First-principles data

Task: estimate the r²SCAN result for Zr substituting for Ta (site 3 of 3) in Ta3WO6 [R3] (1 in 12).
Answer: mean dopant–neighbour distance over the 6 closest atoms 2.140 angstrom

Q: What does TPSS give for tetragonal Ag4In [No. 87]?
A: The average DOS within approximately ±0.4 eV of the Fermi level is 0.278 states/eV per atom.

Q: What does MACE-MPA-0 (machine-learned potential) give for monoclinic Pb4SnSe5 [No. 12]?
A: The enthalpy of formation is -0.55 eV per atom.

Task: estimate the PBEsol result for the (10-11) face of rhombohedral TiAl [No. 166] (10.0 Å film).
Answer: work function Φ 4.22 eV